## Hf₂SiN₄ [Fd3̄m, #227], constrained to the Ge₂SiN₄ lattice
r²SCAN results
density of electronic states g(E) within roughly 0.4 eV on either side of the Fermi level: 0.150 states/eV per atom
polycrystalline shear modulus in the Voigt-Reuss-Hill approximation: 167.3 GPa
polycrystalline Young's modulus (Hill): 455.8 GPa
single-crystal elastic constant C11: 759.5 GPa
single-crystal elastic constant C12: 446.9 GPa
single-crystal elastic constant C44: 175.1 GPa

## InB₅N₄P₂ [P3m1, #156], constrained to the GaB₅N₄P₂ lattice
PBE+D3(BJ) results
density of electronic states g(E) within roughly 0.4 eV on either side of the Fermi level: 0.298 states/eV per atom

## indium vanadium arsenide (In₃V₃As₈) [Pm, #6]
r²SCAN results
remark: doubtful
density of electronic states g(E) within roughly 0.4 eV on either side of the Fermi level: 0.467 states/eV per atom
spin polarisation of the electronic states near the Fermi level: -8.26 %
highest spin moment of any atom: 1.012 μB

## Zr6Co7Al16 [Fm-3m], -1% uniaxial strain along [001]
GGA-PBEsol results
density of electronic states g(E) within roughly 0.4 eV on either side of the Fermi level: 0.702 states/eV per atom
elastic strain energy: -0.546 meV atom⁻¹
uniaxial normal stress (compression negative): -0.575 GPa

## molybdenum rhenium sulfide (Mo₃ReS₈) [Pmm2, #25]
GFN1-xTB (tight binding) results
remark: doubtful: it relaxed to a cell whose proportions differ from the given one's by over 8%
density of electronic states g(E) within roughly 0.4 eV on either side of the Fermi level: 0.228 states/eV per atom

## MnVNP [Cc, #9], under biaxial strain of -0.8% in the (001) plane
rev-vdW-DF2 results
remark: doubtful: the average over energy may be far from the value at the Fermi level itself, and can even change the other way
density of electronic states g(E) within roughly 0.4 eV on either side of the Fermi level: 0.777 states/eV per atom

## W₃SnS₄Se₄ [Pmm2, #25]
GFN1-xTB (tight binding) results
remark: doubtful: it relaxed to a cell whose proportions differ from the given one's by over 8%
density of electronic states g(E) within roughly 0.4 eV on either side of the Fermi level: 0.217 states/eV per atom
polycrystalline shear modulus in the Voigt-Reuss-Hill approximation: 23.46 GPa
polycrystalline Young's modulus (Hill): 61.69 GPa

## hafnium zirconium silicide (HfZr₃Si₈) [Amm2, #38]
GGA-PBE results
density of electronic states g(E) within roughly 0.4 eV on either side of the Fermi level: 0.250 states/eV per atom

## tungsten molybdenum nitride (WMoN₂) [Cc, #9], under biaxial strain of -2% in the (001) plane
GGA-PBE results
density of electronic states g(E) within roughly 0.4 eV on either side of the Fermi level: 0.408 states/eV per atom
elastic strain energy: 16.55 meV atom⁻¹
average of the two in-plane principal stresses (tension taken as positive): -13.57 GPa

## W3Zr5Si6Ge2 [Pmm2]
r2SCAN+rVV10 results
density of electronic states g(E) within roughly 0.4 eV on either side of the Fermi level: 0.440 states/eV per atom

## strontium niobium titanium oxide (Sr₃NbTi₂O₉) [P4/mmm, #123], under biaxial strain of -4.5% in the (001) plane
RPBE results
remark: doubtful
density of electronic states g(E) within roughly 0.4 eV on either side of the Fermi level: 0.175 states/eV per atom

## gallium indium nitride (Ga₂InN₃) [P3̄m1, #164], constrained to the Sc₂InN₃ lattice
GGA-PBEsol results
remark: doubtful
density of electronic states g(E) within roughly 0.4 eV on either side of the Fermi level: 0.101 states/eV per atom